Calculated properties

1. Sr$_{2}$Rh$_{3}$Sb [P6$_{3}$/mmc, #194]: r²SCAN hyperbolic bandwidth 0.00 eV, avg. Im ε$_{inter}$ for λ from 800 to 2500 nm 37
2. Hf$_{4}$PdGa$_{3}$ [Pmm2, #25]: r²SCAN hyperbolic bandwidth 0.00 eV, avg. Im ε$_{inter}$ for λ from 800 to 2500 nm 42
3. Pd$_{2}$Te$_{2}$Se [P2$_{1}$/m, #11]: r²SCAN hyperbolic bandwidth 0.00 eV, avg. Im ε$_{inter}$ for λ from 800 to 2500 nm 48
4. Sr$_{2}$Ag$_{3}$Ga$_{2}$ [Cmcm, #63]: r²SCAN hyperbolic bandwidth 0.00 eV, avg. Im ε$_{inter}$ for λ from 800 to 2500 nm 38
5. Fe6CoSi [P4/mmm]: r²SCAN hyperbolic bandwidth 0.00 eV, avg. Im ε$_{inter}$ for λ from 800 to 2500 nm 38
6. Ca$_{2}$Cu$_{3}$Zn$_{4}$Al [P-4m2, #115]: r²SCAN hyperbolic bandwidth 0.00 eV, avg. Im ε$_{inter}$ for λ from 800 to 2500 nm 41
7. MgRh2Al3 [Cmcm]: r²SCAN hyperbolic bandwidth 0.00 eV, avg. Im ε$_{inter}$ for λ from 800 to 2500 nm 9.1
8. Ca$_{2}$NiCu$_{2}$ [Immm, #71]: r²SCAN hyperbolic bandwidth 0.00 eV, avg. Im ε$_{inter}$ for λ from 800 to 2500 nm 25
9. Mg$_{6}$Pd$_{5}$Au [Cmmm, #65]: r²SCAN hyperbolic bandwidth 0.00 eV, avg. Im ε$_{inter}$ for λ from 800 to 2500 nm 14
10. CaMg$_{9}$Ag$_{3}$ [C2/m, #12]: r²SCAN hyperbolic bandwidth 0.00 eV, avg. Im ε$_{inter}$ for λ from 800 to 2500 nm 47
11. MgPd$_{2}$Al [P4/mmm, #123]: r²SCAN hyperbolic bandwidth 0.00 eV, avg. Im ε$_{inter}$ for λ from 800 to 2500 nm 19
12. BaAg$_{2}$Ga$_{6}$ [Immm, #71]: r²SCAN hyperbolic bandwidth 0.00 eV, avg. Im ε$_{inter}$ for λ from 800 to 2500 nm 26
13. PtRh$_{3}$Te$_{8}$ [C2/m, #12]: r2SCAN+rVV10 hyperbolic bandwidth 0.00 eV, avg. Im ε$_{inter}$ for λ from 800 to 2500 nm 24
14. Hg$_{2}$Tl$_{6}$Sb [P-62m, #189]: r²SCAN hyperbolic bandwidth 0.00 eV, avg. Im ε$_{inter}$ for λ from 800 to 2500 nm 45
15. Mg8Rh2Ag [Cmmm]: r²SCAN hyperbolic bandwidth 0.00 eV, avg. Im ε$_{inter}$ for λ from 800 to 2500 nm 39
16. Lu2Pd2In [P4/mbm]: r²SCAN hyperbolic bandwidth 0.00 eV, avg. Im ε$_{inter}$ for λ from 800 to 2500 nm 44